First-principles data

PBE gives antifluorite Rb2Se [Fm-3m] (remark: without LO-TO splitting) a highest Γ-point phonon frequency of 93 cm⁻¹.
PET-MAD-S 1.6 (machine-learned potential) gives GaAlAsSb [P3m1] (remark: without LO-TO splitting) a highest Γ-point phonon frequency of 356 cm⁻¹.
Measurements on Si (Fd-3m) find a highest zone-centre phonon of 523 cm⁻¹ (298 K, Raman scattering). PBE gives elemental silicon-XII (remark: without LO-TO splitting) a highest Γ-point phonon frequency of 469 cm⁻¹.
GFN1-xTB (tight binding) gives a nanosheet of NbSe2 (niobium(IV) selenide) (-1.5% biaxial strain in its plane) (remark: without LO-TO splitting) a highest Γ-point phonon frequency of 278 cm⁻¹.